First-principles data

Rb2InBiCl6 [R3, No. 146] by PET-MAD-S 1.6 (machine-learned potential) => energy of formation -1.60 eV per atom
La2Ta2O5Se2 [I4/mmm], (101) surface, 4.0 Å film by r2SCAN => mean distance to the nearest neighbour 2.189 Å, distance between the film's outermost nuclei 3.127 Å, shortest distance between two atoms 1.889 Å